* Mg3SeO2 (space group Cmc21): r2SCAN-L (remark: doubtful: the cell and its end members may not have kept one structure) formation energy referenced to the P63mc phases of MgSe and MgO 45.93 meV/atom